* RbNa$_{2}$BN$_{2}$ (I4/mmm): r²SCAN elongation of the equilibrium shape 1.54, flatness of the equilibrium shape 1, share of the equilibrium shape on its main form of face 87 %, mean surface energy of the equilibrium shape 0.55 J/m², formation energy of a 5 nm particle -0.586 eV per atom, sphericity of the equilibrium shape 0.858
* LaPd$_{6}$Sn$_{4}$ (P$\bar{6}$m2): GGA-PBEsol shear modulus 24 GPa, Young's modulus 67 GPa